[r²SCAN] Hf2TiSSe5 (P3m1), biaxially strained by +0.5% in the (0001) plane: calculated smallest valence-to-conduction band gap at the same k-point = 0.388 eV
[SOGGA] K2NaUCl6 (Fm-3m): largest local magnetic moment (spin contribution) = 2.875 μB
[LDA] Ti2AlC MAX phase (P63/mmc), uniaxially strained by -3% along [1-100], zero transverse strain: density of states within about 0.2 eV of the Fermi energy = 0.348 states/eV per atom, elastic strain energy = 13.20 meV per atom, uniaxial tensile stress (negative in compression) = -10.78 GPa
[r²SCAN] CaHfPb2O6 (F-43m): median energy of optical excitations = 6.796 eV
[r2SCAN+D3(BJ)] C4H4O2 (P-1) (remark: doubtful): electron effective mass m* = 3.45 m₀
[MS-PBEl] Cs2ScI5 (P4/mmm), under uniaxial strain of +0.75% in the [001] direction: elastic strain energy = 0.243 meV per atom, uniaxial tensile stress (negative in compression) = 0.180 GPa
[HSE06] Hf3ZrSb2As2 (P3m1): calculated energy gap = 0.0 eV
[rev-vdW-DF2] Be2F3I (Cm), uniaxially strained by +1.5% along [010], zero transverse strain: elastic strain energy = 1.061 meV per atom, uniaxial tensile stress (negative in compression) = 1.545 GPa
[r²SCAN] NbNi2 (P63/mmc), -3% biaxial strain in the (0001) plane: lattice parameter a = 4.618 Å, c lattice constant = 7.929 Å, density = 9.538 g/cm3, average nearest-neighbor distance = 2.447 Å, minimum first-shell coordination distance d_min of Ni = 2.293 Å, longest Ni–neighbour distance in the first coordination sphere = 2.394 Å
[PBEsol] TaMoCo3Al3 (Pmm2): magnetization M = 0.2 Bohr magnetons per atom
[PBEsol] Ba2HfO4 (I4/mmm), biaxially strained by -1% in the (110) plane: volume per atom = 16 A^3/atom
[MACE-MPA-0 (machine-learned potential)] Ag2CeN2 (P-3m1), biaxially strained by -1.2% in the (0001) plane: elastic strain energy = 2.691 meV per atom, average in-plane stress (σxx + σyy)/2 (tensile > 0) = -2.340 GPa
[HSE06] Sr2Cu2O5 (Pbam), under uniaxial strain of +1.2% in the [100] direction (remark: doubtful): calculated smallest valence-to-conduction band gap at the same k-point = 0.779 eV
[SevenNet-0 (machine-learned potential)] W2Mo4AlGa (P-1), P-1 order: VRH shear modulus G = 88.07 GPa, Young's modulus (Voigt–Reuss–Hill average) = 236.8 GPa, highest Γ-point phonon frequency of the simulation cell = 316.5 cm⁻¹, energy relative to the ordered Pmmm structure = -2.229 meV per atom, Hill-averaged Poisson ratio = 0.345, longitudinal acoustic velocity (polycrystalline average) = 5.718 km s⁻¹
[GFN1-xTB (tight binding)] C2Si3 (Imma), at 4.5 GPa (remark: doubtful: it relaxed to a cell whose proportions differ from the given one's by over 8%): density of states within about 0.2 eV of the Fermi energy = 0.206 states/eV per atom
[r²SCAN] Ba2Ag4CuGe3 (P-4m2), biaxially strained by +0.5% in the (001) plane: volume per atom = 23 A^3/atom